Simulation summary

crystal	space group	method	CBM effective mass [m_0]
LiZrRhSn	F-43m	LDA	2.88